Simulation summary

formula  case  method  ⟨d(Al–O)⟩ (defect Al, 2 neighbors, 80-site cell, 1 k-point) [Å]  F–Al bond length at the defect (80-site supercell, single k-point) [Å]
C-type O3Sc2  F replacing O paired with Al replacing Sc, charge state -1, C1 symmetry  RPBE at r²SCAN's lattice  1.908  1.967